formula & space group & case & functional & remark & result & experiment \\
\hline
Sc$_4$Zn intermetallic & C2/m & (110) slab & DFT-PBEsol & - & work function Φ 3.5 eV & - \\
Al$_2$SeO$_6$ & P4$_2$/mnm & (100) slab & DFT (r2SCAN) & - & surface energy γ 1.2 J/m2 & - \\
CuIn3As2Se2 & P-4m2 & (001) surface & r2SCAN+rVV10 & - & valence band maximum below the vacuum level 6.0 eV & - \\
Y$_6$IrSe$_5$ (yttrium iridium selenide) & C2/m & - & Meep, on r2SCAN & - & wire-grid extinction ratio (ER) at λ = 365 nm 15.7 dB; wire-grid transmittance T at λ = 365 nm 72 % & - \\
Fe2O(PO4) & C2/c & - & r2SCAN+U & - & bulk elastic modulus 166 GPa & - \\
ZrZn$_2$In intermetallic & P4/mmm & - & DFT (r2SCAN) & - & electron–phonon coupling constant times mean square phonon energy (r2SCAN, including any spin–orbit correction) 68 meV²; logarithmic average phonon frequency ω$_{log}$ in r2SCAN, including any spin-orbit correction 13.9 meV & - \\
K$_3$LiIrO$_4$ (potassium lithium iridium oxide) & C2/c & - & DFT (r2SCAN) & - & TDDFT absorption depth at 30.4 nm 21.6 nm; TDDFT absorption depth at 58.4 nm 9.5 nm; 30.4 nm reflectivity calculated with time-dependent DFT 1.14 %; 58.4 nm reflectivity calculated with time-dependent DFT 5.4 % & - \\
Ho2PdTl2In6 & P4/mmm & - & DFT (r2SCAN) & 4f moments left out & magnetic moment 0.0 μ_B/atom & - \\
ScNbSi & Pnma & (210) surface & DFT (r2SCAN) & - & work function Φ 4.2 eV & - \\
Sc6GeS3 & C2/m & - & r2SCAN with the coupling to phonons & - & electronic specific heat coefficient γ calculated with r2SCAN 20.28 mJ/(mol K²) & - \\
Hf$_2$Te$_3$ (hafnium telluride) & R-3 & - & DFT (r2SCAN) & - & bulk elastic modulus 58 GPa & - \\
Sr$_3$In$_4$Al$_2$ intermetallic & Cm & (001) slab & DFT (r2SCAN) & - & surface energy γ 0.6 J/m2 & - \\
TaCo3 & R-3m & (10-11) surface & DFT (r2SCAN) & - & surface energy γ 2.7 J/m2 & - \\
monoclinic Cu$_2$GeS$_3$ & - & - & r2SCAN+rVV10 & - & calculated density 4.54 g/cm³; decomposition energy (negative if stable) 8 meV/atom; E$_{coh}$ per atom 4.01 eV atom⁻¹ & density 4.36 g/cm³ \\
Sc$_2$PdAl intermetallic & P4/mmm & - & DFT (r2SCAN) & - & √⟨v_F²⟩ 5.41 10⁵ m/s; a-axis plasma energy ħω_p 4.28 eV; plasma frequency along the b axis 4.28 eV; plasma energy along the c direction 3.64 eV & - \\
Ba$_2$(CN$_2$)F$_2$ & Cmce & temperature: 900, bands: hse06, carriers: holes, doping: 19 & strained cells' levels (r2SCAN, without spin-orbit coupling) & - & DP constant for holes 2.4 eV & - \\
MgZnSiTe$_4$ & I-4 & - & at 0 K, r2SCAN & - & max. clamped EO coefficient r$_{ij}$ 5.68 pm/V; highest clamped EO figure of merit n³r 116.5 pm/V; clamped n³r/ε in the optimal direction (ε parallel to the applied field) 11.90 pm/V & - \\
AuPb intermetallic & P6$_3$/mmc & (20-21) slab & DFT (r2SCAN) & - & surface energy γ 0.6 J/m2 & - \\
Sc5GeS4 & I4/m & - & r2SCAN with the coupling to phonons & - & r2SCAN electronic specific heat coefficient γ, including any spin-orbit correction 14.21 mJ/(mol K²) & - \\
Sc$_3$MgRh$_2$ intermetallic & P4/mmm & - & DFT (r2SCAN) & - & calculated density 5.36 g/cm³; decomposition energy (negative if stable) 4 meV/atom; E$_{coh}$ per atom 4.84 eV atom⁻¹; D(E$_F$) 0.50 per eV per atom & - \\
CaGe$_4$O$_9$ & P321 & - & DFT (r2SCAN) & - & magnetic moment 0.0 μ_B/atom & - \\
Ca5Ir6O18 & Im-3 & (321) surface & DFT (r2SCAN) & perhaps lowered by a distortion & surface energy γ 0.7 J/m2 & - \\
lepidocrocite (FeO$_2$H) & Cmcm & - & r2SCAN+U & - & magnetic moment 0.0 μ_B/atom & - \\
La$_3$Co$_2$TlSn$_6$ intermetallic & Cmmm & (151) slab & r2SCAN+rVV10 & - & surface energy γ 1.0 J/m2 & - \\